DFT results

[r2SCAN ΔSCF on r2SCAN+rVV10 geometries] clean C54-TiSi2(001), surface Ti atom (bonded to 8 Si, and to Cl of the adsorbate; 0.1 Å above the adsorbate-free surface's top heavy atom) beside intact adsorbed MoO2Cl2, adsorbate coverage of 0.64 per nm² (remark: its lab check passed, but had no case like this; the thin slab distorts; the surface is metastable, as it has a lower form; partly dissociated, with a bond stretched by over 18%; at best metastable, as a reacted form is lower): core-level Ti 2p3/2 binding-energy shift (relative to the substrate's own line) = 0.75 eV, initial-state part of the Ti 2p3/2 shift (relative to the substrate's own line) = 1.10 eV, final-state (screening) part of the Ti 2p3/2 shift (relative to the substrate's own line) = -0.35 eV
[r2SCAN ΔSCF on r2SCAN+rVV10 geometries] clean TiN(100) surface, surface Ti atom (bonded to 5 N, and to O of the adsorbate; 0.1 Å below the adsorbate-free surface's top heavy atom; one of 2 alike) beside intact adsorbed CF3COOH, adsorbate coverage of 0.86 per nm² (remark: its lab check passed, but had no case like this; at best metastable, as a reacted form is lower): core-level Ti 2p3/2 binding-energy shift (relative to the substrate's own line) = 0.07 eV, initial-state part of the Ti 2p3/2 shift (relative to the substrate's own line) = 0.15 eV, final-state (screening) part of the Ti 2p3/2 shift (relative to the substrate's own line) = -0.08 eV